DFT results

formula; symmetry; system; method; result
Sc6Ag5 intermetallic; Immm, orthorhombic; (013) slab; r²SCAN; surface energy σ 1.23 J/m²
BaAgTeF; P4/nmm; -; r²SCAN; "ρ_calc 6.49 g cm⁻³; formation energy with respect to competing phases -46 meV/atom; energy of cohesion 4.21 eV per atom"
LiCuPo; F-43m, cubic; -; HSE06; calculated minimum vertical gap between the valence and conduction bands 0.43 eV
yttrium bismuth aluminum oxide Y3BiAl2O9; P21/c, monoclinic; -; r²SCAN; formation enthalpy -3.25 eV per atom
Tl6Ti2O6S; P21/m, monoclinic; -; r2SCAN+rVV10; "ρ_calc 7.49 g cm⁻³; formation energy with respect to competing phases 17 meV/atom; energy of cohesion 4.68 eV per atom"
PbSeO3; R3m; -; r2SCAN+rVV10; "shear modulus of elasticity 24 GPa; Young's modulus 58 GPa"
YCo2B2; I4/mmm; (001) surface, no spin; PBEsol; surface energy σ 2.12 J/m²
BeSiP2(110); Pca21, orthorhombic; -; r²SCAN; surface energy σ 1.13 J/m²
LaMg2NbN4; P3121; -; r²SCAN; "ρ_calc 4.76 g cm⁻³; formation energy with respect to competing phases 42 meV/atom; energy of cohesion 5.39 eV per atom"
Zn4GeAs2S3; I-4m2, tetragonal; -; r²SCAN; "shear modulus of elasticity 39 GPa; Young's modulus 99 GPa"
manganese cobalt germanide Mn3Co4Ge6; Cmm2, orthorhombic; -; r²SCAN; total magnetic moment per atom 0.80 Bohr magnetons per atom
IrO3; R-3c; (10-14) surface; r²SCAN; electron work function 6.99 eV